{"compound": "ZnInGaO₄", "space_group": "R3m, no. 160", "system": "Ge_Ga defect, orientationally averaged, ordered configuration, 1×10²⁰ cm⁻³ defects in the +1 charge state, without scattering by free carriers", "method": "PBEsol (partly with r²SCAN force constants) + T-matrix and Boltzmann transport", "remark": "the same calculation in r2SCAN missed its lab check on dopants that give free carriers; the real, disordered material conducts heat much less well", "lattice thermal conductivity at 300 K with defect scattering from the mass difference only [W m⁻¹ K⁻¹]": 23.2}
{"compound": "H segregated at the Σ5 (210)[001] symmetric tilt grain boundary in bcc Mo", "system": "0.89 nm² per solute atom", "method": "RPBE", "remark": "the same calculation in r2SCAN missed its lab check", "ΔE_seg for the lowest-energy segregation site, bulk Mo interstitial reference (negative = attractive) [eV]": -0.83}
{"compound": "a-In–Ga–Zn–O with cation ratio In:Ga:Zn = 3:2:1", "system": "Zn atom (bonded to 5 O at 1.93 to 2.12 Å), quenched sample no. 2, free of defects", "method": "HSE06 on r²SCAN geometries", "remark": "such values missed their lab check; a learned potential made the glass", "⁶⁷Zn quadrupolar coupling constant C_Q [MHz]": 24.8}
{"compound": "bare W(110)", "system": "Mo atom (in C5MoO5; bonded to 5 C, and to 4 W of the surface) of the adsorbed product of the step Mo(CO)6 → Mo(CO)5* + CO*, coverage 0.88 per nm²", "method": "r²SCAN ΔSCF on r²SCAN+rVV10 geometries", "remark": "not checked against measurements; the product may have lower forms; less sure for a transition metal in a compound", "vacuum-referenced Mo 3d5/2 binding-energy shift from Mo bonded to 6 C in gas-phase molybdenum hexacarbonyl (using the adsorbate-free surface's work function) [eV]": -2.31, "initial-state part of the Mo 3d5/2 shift (relative to Mo bonded to 6 C in gaseous hexacarbonylmolybdenum, after adding the adsorbate-free surface's work function) [eV]": 0.27, "final-state (screening) part of the Mo 3d5/2 shift (relative to Mo bonded to 6 C in gaseous hexacarbonylmolybdenum, after adding the adsorbate-free surface's work function) [eV]": -2.58}
{"compound": "an isolated pair of neutral Ti and Re atoms", "system": "lowest electronic state found, relative to the separate atoms", "method": "scalar-relativistic LDA", "remark": "not checked against measurements; lacks spin-orbit coupling, which matters here", "pair potential V(r) at r = 1 Å [eV]": 121.1, "pair potential V(r) at r = 1.1 Å [eV]": 69.22, "pair potential V(r) at r = 1.2 Å [eV]": 37.71, "pair potential V(r) at r = 1.3 Å [eV]": 18.44, "pair potential V(r) at r = 1.4 Å [eV]": 6.903, "pair potential V(r) at r = 1.5 Å [eV]": 0.318}
{"compound": "C2H5 adsorbed on Al-terminated θ-CuAl2(001) precovered with 10.9 N per nm²", "system": "1.46 nm² cell", "method": "optB88-vdW//rev-vdW-DF2", "remark": "the same calculation in rev-vdW-DF2 missed its lab check on clean surfaces; the surface itself rearranges; may include a further rebuilding of the surface", "E_form using CH₄ gas and H₂ gas as references [eV]": 0.96, "adsorption energy relative to that on the clean surface (positive = destabilized) [eV]": 0.19}
{"compound": "a-In–Ga–Zn–O with cation ratio In:Ga:Zn = 1:1:4", "system": "O atom (neighbours Ga at 1.79 Å (which has 4 O), Zn at 1.93 Å (4 O), Zn at 1.94 Å (4 O); 3.59 Å from the defect) at an O vacancy (charge +2; the missing O was bonded to 1 In, 1 Ga and 2 Zn; nearest metals Ga at 2.0 Å, Zn at 2.1 Å, Zn at 2.6 Å, In at 2.7 Å and Zn at 3.2 Å), 1 eV broadening applied, energy calibrant: measured ZnO peak", "method": "LAK with a full core hole on r²SCAN geometries", "remark": "such values missed their lab check; a learned potential made the glass; includes a lasting rearrangement of the glass", "photon energy at which the O K-edge absorption cross section first reaches 0.25 Mb [eV]": 532.01, "E_centroid (O K-edge XAS, 528–548 eV) [eV]": 538.65, "E_peak (O K-edge XAS, peak 1 of 2) [eV]": 533.6, "position of the 2nd of 2 oxygen K-edge absorption peaks [eV]": 537.5}
{"compound": "otherwise H-terminated Si(001)-2×1", "system": "band of the rock of SiH3 bonded to Ge (2 modes per cell) at the reacting site after the step Si2H6(g) → SiH3* + SiH3* (at the two atoms of one dimer (bare Si and bare Ge)), simulation cell of 2.4 nm²", "method": "r²SCAN+rVV10", "remark": "not checked against measurements; this method's intensities are noisy on Si and Ge, and weak ones by twofold or more; the product may have lower forms", "I_IR per cell (E ⊥ surface) [km/mol]": 0.1}
{"compound": "the reaction Sc(N(CH3)2)3* + H* → Sc(N(CH3)2)2* + HN(CH3)2* on Al/Sc-terminated Al3Sc(111)", "method": "RPBE//rev-vdW-DF2", "remark": "the saddle is only one stage's, and another may be higher; DFT didn't follow the whole path", "barrier height from the separately adsorbed reactants [eV]": 0.94}
{"compound": "the reaction SiF2I* → SiF2* + I* on Si-terminated C49-TiSi2(021) (axes a < c < b)", "method": "optB88-vdW//rev-vdW-DF2", "remark": "not checked against measurements; a pose with a barely broken bond is lower", "energy of reaction with all species adsorbed separately [eV]": -0.62}
{"compound": "aqueous-phase HF₂⁻-induced scission of the silicon–nitrogen bond in SiH₂(NH₂)-NHSiH₃ (a cluster representing hydrogen-rich nitride or polysilazane)", "system": "3 additional explicit water molecules, 1 M etchant, associative mechanism", "method": "ωB97M-V/SMD//B3LYP-D4", "remark": "this method missed its lab check; no saddle was found, so a constrained structure stands in for it", "electronic energy of TS4 (Si–N bond cleavage) relative to the separated reactants [kJ/mol]": -60.7}
{"compound": "Ga dangling bond backed by two As atoms and one O atom near the Al₂O₃ interface with the cation-terminated (001) face of In₀.₅Ga₀.₅As", "system": "0.5 Å into the In0.5Ga0.5As from interface 2, the lower cation-terminated (001) face of In0.5Ga0.5As against Al2O3, total charge 0, reaction: among the atoms of Ga• + HF, a step that breaks In-As, In-F, Al-O and O-H and forms Ga-F, In-H and Al-F", "method": "r²SCAN", "remark": "one path at one site in one model; the products have a lower arrangement; not checked against measurements", "final-state energy relative to the isolated neutral dangling bond and gas-phase HF [eV]": -0.20}
{"compound": "wurtzite AlN", "space_group": "P63mc", "system": "Sn on Al's site, net spin 0 μB at charge +1 and 1 μB at charge 0", "method": "HSE06 + one-dimensional multiphonon theory", "remark": "one charge is never the lowest (negative U); from an extrapolated curve; near or past the s-wave limit, so it only shows fast capture; such values missed their lab check badly, and real capture can be far faster", "σ_n (direct multiphonon, 300 K, q = +1) [cm²]": 4.7e-12, "σ_n (direct multiphonon, 150 K, q = +1) [cm²]": 9.6e-12, "σ_n (direct multiphonon, 450 K, q = +1) [cm²]": 2.9e-12, "electron trapping coefficient at 300 K via direct multiphonon emission, trap charge state +1 prior to capture [cm³/s]": 9.9e-05, "local Arrhenius activation energy of the electron-capture cross-section σ_n at about 300 K, trap charge +1 before capture [eV]": -0.03}
{"compound": "freestanding (001)-oriented rutile TiO₂ (P42/mnm) film 16 cation layers thick", "system": "pristine surface", "method": "r²SCAN+rVV10", "remark": "not checked against measurements", "effective coordination number (ECoN) of cation layer 7, counted from the surface (average of the two surfaces)": 5.8, "effective coordination number (ECoN) of cation layer 8, counted from the surface (average of the two surfaces)": 5.8}
{"compound": "orthorhombic Hf0.5Zr0.5O2(100) on amorphous SiO2", "system": "O atom (bonded to 1 Si at 1.61 Å, 1 Zr at 2.07 Å and 1 Hf at 2.46 Å; 0.5 Å from the defect's centre; 0.1 Å into the orthorhombic Hf0.5Zr0.5O2 from the interface) at an O vacancy (charge +2; 0.3 Å into the orthorhombic Hf0.5Zr0.5O2 from the interface) in a stack", "method": "PBEsol ΔSCF on HSE06 geometries", "remark": "atoms' shifts narrowly missed their lab check; one small model of the interface; the alloy is an ordered stand-in; includes a wider rearrangement of the stack; atoms move off their sites; the defect has rebonded away from its first site; not converged with the cell's size", "core-level O 1s binding-energy shift (relative to the mean line inside the orthorhombic Hf0.5Zr0.5O2 without the defect) [eV]": 1.52, "initial-state part of the O 1s shift (relative to the mean line inside the orthorhombic Hf0.5Zr0.5O2 without the defect) [eV]": 0.83}
{"compound": "O₂ adsorbed on Ru(0001) already carrying 9.8 O adatoms per square nanometre", "system": "A = 1.02 nm²", "method": "r²SCAN+rVV10//rev-vdW-DF2", "remark": "the same calculation in rev-vdW-DF2 missed its lab check on clean surfaces", "adsorption energy E_ads (negative = bound) [eV]": -1.37}